DFT results

According to r²SCAN + T-matrix and Boltzmann transport, Ni_Si in c-Si (electrically neutral) (remark: this method missed its lab check; the change in the bonds probably reaches beyond the atoms calculated; rough, as its electronic state depends on the k-points; rough, as an atom is too loosely held to be harmonic) has a κph (T = 300 K, n_def = 1 × 10¹⁷ cm⁻³) of 158 W/m·K, a phonon heat conductivity for 1 × 10¹⁸ defects per cubic centimetre at 300 K of 140 W/m·K, a κph (T = 300 K, n_def = 1 × 10¹⁹ cm⁻³) of 97.1 W/m·K and a lattice thermal conductivity at 300 K for a defect concentration of 1 × 10²⁰ cm⁻³ of 37.6 W/m·K.
At the r2SCAN level, an O atom (bonded to 2 In and 1 Ga; 3.10 Å from the defect) at an O vacancy (charge 0; the missing O was bonded to 1 In, 1 Ga and 2 Zn; nearest metals Zn at 1.7 Å, Zn at 1.7 Å, Ga at 1.7 Å, In at 2.4 Å and In at 3.4 Å) in a-InGaZnO4 obtained at a quenching rate of 270 K ps⁻¹ (remark: such values missed their lab check; a learned potential made the glass; includes a lasting rearrangement of the glass) shows a C_Q(¹⁷O) of 4.68 MHz and an asymmetry parameter η of the electric field gradient tensor of 0.58.
At the r²SCAN+rVV10 level, the reaction [C4H12NSi]* + Ru(chd)(CO)3 → [C4H12NSi]Ru(chd)(CO)2* + CO (Ru(chd)(CO)3 = tricarbonyl(1,3-cyclohexadiene)ruthenium) at a full inhibitor layer of bis(dimethylamino)dimethylsilane (bound by SiMe2(NMe2)2 + H* → SiC4H12N* + C2H7N; 2.1 per nm²), less one molecule per cell, on amorphous SiO2 with 4.1 OH/nm² (1.45 nm² of surface per supercell) (remark: an unconfirmed saddle; one patch of a glass that a learned potential made; the reference layer relaxed to a lower form; the slab has a lower form) shows a q_Bader of the reacting N atom at the transition state of -1.48 e, a q_Bader of the reacting Ru atom at the transition state of 0.80 e and a q_Bader of the reacting C atom at the transition state of 1.14 e.
At the transition-state theory on r²SCAN+rVV10 level, the reaction O-H* + HfCp(NMe2)3 → O-Hf(C5H5)(NMe2)2* + HNMe2 (HfCp(NMe2)3 = (cyclopentadienyl)tris(dimethylamido)hafnium) at a full inhibitor layer of acetylacetone (enol) (bound by Hacac + OH* → C5H7O2* + H2O; 3.3 per nm²), less one molecule per cell, on amorphous HfO2 with 6.7 OH per nm² (1.19 nm² cell, gas at 10 Pa) (remark: not checked against measurements; a surface atom is drawn up, over an unknown barrier; an unconfirmed saddle; one patch of a glass that a learned potential made; with estimated vibrations) shows an Arrhenius Ea of the reaction from the adsorbed state at 250 °C of 1.49 eV, a log₁₀ of the Arrhenius prefactor for the surface reaction starting from the adsorbed state, in s⁻¹, at 250 °C of 10.6, a log10 of the surface reaction rate constant relative to the adsorbed state, k in s⁻¹, T = 250 °C of -3.8, a log10 of the back-reaction rate constant in s⁻¹ at 250 °C of 10.9 and a log10 of the reaction probability at 250 °C of -16.9.